DFT (r2SCAN) run on Cs2InSb (P21/m, no. 11) finished: average volume per atom = 49.7 Å3/atom
hybrid DFT (HSE06) run on ZnZrN2 (I41/amd, no. 141) (remark: doubtful: it includes the strain energy of another functional's geometry) finished: E_form = -1.00 eV atom⁻¹
GAM run on Zr5Al3 (I4/mcm, no. 140) finished: DOS near EF (about ±0.4 eV) = 1.068 states/eV per atom
DFT (r2SCAN) run on V5Si (Cmmm), -1% biaxial strain in the (001) plane finished: distance from silicon to the furthest atom in its first coordination sphere = 3.168 Å, ε⊥ (normal to the (001) plane) = 1.365 %
WC run on ordered Si0.5Ge0.5 (P3m1, no. 156) finished: average volume per atom = 21.4 Å3/atom
DFT (r2SCAN) run on LaNiAs2 (P4/nmm, no. 129), -1% biaxial strain in the (001) plane finished: ε⊥ (normal to the (001) plane) = 1.160 %
DFT (r2SCAN) run on YNiCuZn (R3m), -2% uniaxial strain along [11-20] finished: average volume per atom = 16.8 Å3/atom
MACE-MPA-0 (machine-learned potential) run on TaAu2 (P6/mmm, no. 191) finished: E_form = -0.02 eV atom⁻¹
DFT (LDA) run on Pb2SnS3 (Immm, no. 71), started as Imm2 finished: B0 = 65 GPa
DFT (LDA) run on YCd4 (Pmma) finished: DOS near EF (about ±0.2 eV) = 0.481 states/eV per atom
DFT (r2SCAN) run on Mg5S3Te2 (Immm) finished: E_form = -1.34 eV atom⁻¹
hybrid DFT (HSE06) run on Zr3MnAl3Si2 (P-62m, no. 189) finished: E_form = -0.48 eV atom⁻¹